Simulation summary

Crystal	Symmetry	Case	Theory	Remark	Result
HfZrVS6	Cm	-	rVV10	-	density of states within about 0.2 eV of the Fermi level 0.462 states/eV per atom; spin polarisation near the Fermi level 96.33 %; largest spin moment on one atom 1.033 μB
BaCaAs₂	P-6m2, No. 187	(11-20) surface, 7.1 Å film	DFT (PBEsol)	doubtful: the cells may differ in a second way, such as a distortion that only some of them made, so their differences needn't come from the stated change	theoretical band gap 0.00 eV